First-principles data

## hydroxyl-terminated α-Al$_{2}$O$_{3}$(0001) at a bridging OH coverage of 15.3 nm⁻², Ta atom (in a molecule with no bond to the surface; bonded to 5 N) of intact adsorbed Ta(NMe2)5, areal coverage of 0.73 per square nanometer
r2SCAN ΔSCF on r2SCAN+rVV10 geometries results
remark: its lab check passed, but had no case like this; its calibration, in a metal, may not carry over; less sure for a transition metal in a compound
Ta 4f7/2 binding energy (referenced to the vacuum level of the adsorbate-free surface, calibrated to one measured line): 28.72 eV

## 3C-silicon carbide, vacancy-P pair (V$_{Si}$–P$_{Si}$), 3C polytype, charge -1, spin 1, about Cs symmetry, nucleus: Si with 4 C at 1.82 to 1.91 Å, 1.82 Å from the atom with the most spin, mean of 2 alike
r2SCAN on HSE06 geometries results
remark: the isotropic part lacks core polarization
isotropic ²⁹Si hyperfine parameter A$_{iso}$: 12.8 MHz
anisotropic ²⁹Si hyperfine constant b (A∥ = a + 2b): 0.11 MHz

## reduced-density amorphous InGaZnO$_{4}$ (ρ = 5.24 g cm⁻³), O atom (neighbours In at 2.11 Å (which has 6 O), In at 2.16 Å (5 O), In at 2.17 Å (6 O), In at 2.37 Å (6 O)), defect-free quenched configuration #8, spectral broadening 1 eV, measured ZnO peak used as the energy calibration standard
LAK with a full core hole on r2SCAN geometries results
remark: such values missed their lab check; a learned potential made the glass
rising-edge energy at 0.25 Mb in the O K-edge absorption spectrum: 531.51 eV
O K-edge XAS centroid (528–548 eV): 538.25 eV
energy position of peak 1 of 3 in the O K-edge X-ray absorption near-edge structure: 533.5 eV
O K-edge NEXAFS peak energy (2nd peak out of 3): 539.3 eV
oxygen K-edge NEXAFS peak position (3rd peak out of 3): 545.8 eV

## hydroxylated (101) face of α-cristobalite SiO$_{2}$ with 4.9 OH nm⁻² present as single silanols, loss peak (mostly the O-H stretch of weakly hydrogen-bonded OH bonded to Si) in the infrared difference spectrum (after less before, reacting groups only, field normal to the surface, 20 cm-1 line width) of the step O-Ru(C5H5)* + HCOOH → O-Ru(O2CH)* + CpH (earlier: RuCp2 binds at O-H and loses Cp as CpH), supercell cross-section 1.6 nm²
r2SCAN+rVV10 results
remark: not checked against measurements; the product may have lower forms
infrared (IR) absorption intensity lost per simulation cell, as for one line of the same height: 16 km/mol

## regular Hf-O bond near the Hf$_{0.5}$Zr$_{0.5}$O$_{2}$(100) (orthorhombic)/Al$_{2}$O$_{3}$ (amorphous) interface, 0.0 Å into the amorphous Al2O3 from interface 1, total charge 0, reaction: among the atoms of Hf-O + H2, a step that breaks Hf-O and H-H and forms Zr-H, Al-H and O-H
DFT-r2SCAN results
remark: one path at one site in one model; not checked against measurements
initial-state energy relative to the isolated neutral site and gas-phase H$_{2}$: 0.29 eV
ΔE$_{FS}$ vs. neutral site + H$_{2}$(g): 0.95 eV

## BP (space group F-43m) doped with 6.7×10²⁰ cm⁻³ C occupying 1.56% of the B sublattice, periodic dopants in the neutral charge state, lattice vectors of the r2SCAN-relaxed undoped host, spin-orbit effects omitted
LAK on r2SCAN geometries results
remark: not checked against measurements
electron–dopant coupling strength (RMS matrix element × cell volume, Δk = 0.69 Å⁻¹, 0.04 eV from the CB edge): 71 eV Å³

## fluorite calcium fluoride, Na-La pair (Na$_{Ca}$–La$_{Ca}$), most stable configuration of each charge state
DFT-HSE06 results
remark: the supercell may bias an open shell's anisotropy; not checked against measurements
lower bound over defect orientations of the formation energy change per unit tensile biaxial strain in the (001) plane, charge -1, Fermi level at VBM: -148 meV/%
maximum dE_f/dε over defect orientations for biaxial tensile strain in the (001) plane, q = -1, E$_{F}$ at the VBM: -116 meV/%
lowest slope of formation energy vs. tensile strain among defect orientations, uniaxial stress along [110], charge -1, Fermi level at the valence band maximum: -45 meV/%
max. dE_f/dε over orientations (uniaxial stress ∥ [110], tensile ε > 0, q = -1, E$_{F}$ = E$_{VBM}$): -26 meV/%

## amorphous GaZnO_x (Ga/Zn = 1/5), Ga atom (bonded to 5 O; to 4 O without the defect; 2.63 Å from the defect) at interstitial H (charge -1; as a hydroxyl; nearest metals Zn at 2.4 Å, Zn at 2.4 Å, Zn at 2.5 Å, Ga at 2.6 Å and Zn at 2.8 Å)
DFT-r2SCAN results
remark: such values missed their lab check; a learned potential made the glass; metals trap two of the electrons, and in HSE06 such forms are almost never as stable as charge +1; the sign means little, as η is near 1
NQCC C_Q for Ga-71: -14.5 MHz
EFG tensor asymmetry: 0.98